Computed values

With r²SCAN + spin-orbit coupling, we obtain for conduction electrons in hexagonal Ba3C3IrN3 [P63/m] (remark: The undoped crystal's own electrons and holes change the coefficient by 10 μV/K or more up to 10¹⁸ per cm³ at 600 K and up to 10¹⁹ at 900 K, and the second set's often at heavier doping and lower temperature too. Those values hang on the gap, and on giving electrons and holes the same relaxation time. r2SCAN usually makes a gap too narrow. HSE06 gives these bands a gap of 1.15 eV) a Seebeck coefficient at 600 K (doping 1e+21 per cm³) of -44 μV/K.

With HSE06 + spin-orbit coupling, we obtain for conduction electrons in orthorhombic AsInSr [Pnma] a Seebeck coefficient at 600 K (doping 1e+18 per cm³) of -3 μV/K and a Seebeck coefficient at 600 K (doping 1e+19 per cm³) of -4 μV/K.

Calculations on holes in stannite-type Cu2MgSe4Sn with HSE06 + spin-orbit coupling yield a Seebeck coefficient at 600 K (doping 1e+18 per cm³) of 628 μV/K, a Seebeck coefficient at 600 K (doping 1e+19 per cm³) of 431 μV/K, a Seebeck coefficient at 600 K (doping 1e+20 per cm³) of 245 μV/K and a Seebeck coefficient at 600 K (doping 1e+21 per cm³) of 110 μV/K.

Calculations on holes in cubic AuBa2O6Y [Fm-3m] with HSE06 + spin-orbit coupling yield a Seebeck coefficient at 600 K (doping 1e+18 per cm³) of 823 μV/K, a Seebeck coefficient at 600 K (doping 1e+19 per cm³) of 624 μV/K, a Seebeck coefficient at 600 K (doping 1e+20 per cm³) of 427 μV/K and a Seebeck coefficient at 600 K (doping 1e+21 per cm³) of 234 μV/K.